Calculated properties

| Compound | Symmetry | Functional | Result |
|---|---|---|---|
| LiNiFeV2O8 | #1 | r²SCAN+U | volume change upon lithium uptake relative to the lithium-free structure 6.7 %; average voltage for full Li extraction 4.73 V; average Li binding energy 4.73 eV/atom; energy of the fully Li-extracted structure relative to competing phases 67 meV atom⁻¹; energy above hull (E_hull) of the Li-free host framework 67 meV atom⁻¹ |
| LiFeMoO4Cl | #11 | r²SCAN+U | volume change upon lithium uptake relative to the lithium-free structure 4.0 %; average voltage for full Li extraction 3.40 V; average Li binding energy 3.40 eV/atom; energy of the fully Li-extracted structure relative to competing phases -7 meV atom⁻¹; energy above hull (E_hull) of the Li-free host framework -7 meV atom⁻¹ |
| LiFePO4 | #63 | r²SCAN+U | volume change upon lithium uptake relative to the lithium-free structure 9.1 %; average voltage for full Li extraction 3.30 V; average Li binding energy 3.30 eV/atom; mean Li extraction potential from full to zero Li content 3.30 V |
| LiCdVF6 | P-31c | r²SCAN+U | volume change upon lithium uptake relative to the lithium-free structure 0.4 %; average voltage for full Li extraction 4.17 V; average Li binding energy 4.17 eV/atom; energy of the fully Li-extracted structure relative to competing phases -17 meV atom⁻¹; energy above hull (E_hull) of the Li-free host framework -17 meV atom⁻¹ |
| LiInCr4O8 | F-43m | r²SCAN+U | volume change upon lithium uptake relative to the lithium-free structure 0.8 %; average voltage for full Li extraction 4.68 V; average Li binding energy 4.68 eV/atom; energy of the fully Li-extracted structure relative to competing phases 95 meV atom⁻¹; energy above hull (E_hull) of the Li-free host framework 95 meV atom⁻¹ |
| tavorite LiCo(SO4)F | - | r²SCAN+U | volume change upon lithium uptake relative to the lithium-free structure 7.0 %; average voltage for full Li extraction 4.84 V; average Li binding energy 4.84 eV/atom; energy of the fully Li-extracted structure relative to competing phases 15 meV atom⁻¹; mean Li extraction potential from full to zero Li content 4.84 V |
| trirutile LiFe2F6 | #102 | r²SCAN+U | volume change upon lithium uptake relative to the lithium-free structure -1.1 %; average voltage for full Li extraction 3.86 V; average Li binding energy 3.86 eV/atom; energy of the fully Li-extracted structure relative to competing phases 40 meV atom⁻¹; energy above hull (E_hull) of the Li-free host framework 40 meV atom⁻¹ |